## MgAlO(PO4) (P21/c)
r²SCAN results
net moment: 0.00 μB per atom

## half-Heusler MgCuSb
r2SCAN+rVV10 results
net moment: 0.00 μB per atom

## monoclinic Eu$_2$MgGa$_3$ (Cm, No. 8)
r²SCAN results
net moment: 0.00 μB per atom

## CaAl(HPO4)(PO4)·2H2O (P21)
r2SCAN+rVV10 results
net moment: 0.00 μB per atom

## orthorhombic Pt$_5$In (Cmmm, No. 65)
r²SCAN results
net moment: 0.00 μB per atom

## rhombohedral K$_2$Ca(SeO$_3$)$_2$ (R$\bar{3}$m, No. 166)
r2SCAN+rVV10 results
net moment: 0.00 μB per atom

## LaCo3Si2 (Imma)
r²SCAN results
net moment: 0.00 μB per atom

## orthorhombic Sm$_2$In$_3$Sn$_3$ (Pmmm, No. 47)
r2SCAN+rVV10 results
remark: 4f moments left out
net moment: 0.00 μB per atom

## fluorite-type RaF$_2$
HSE results
net moment: 0.00 μB per atom

## Zr2TiAl3 (P4/mmm)
r²SCAN results
net moment: 0.00 μB per atom

## Na2Cu2ThS4 (C2/m)
r²SCAN results
net moment: 0.00 μB per atom

## W15Mo16Mn (F-43m)
r²SCAN results
remark: the magnetic order is undecided
net moment: 0.09 μB per atom